DFT (r2SCAN) predicts that N6 Ta1 Ti5 [C2/m, no. 12] has a magnetization M of 0.00 μB/atom. DFT (r2SCAN) gives Cu3Ni4ScO12 [Im-3] a magnetization M of 0.20 μB/atom.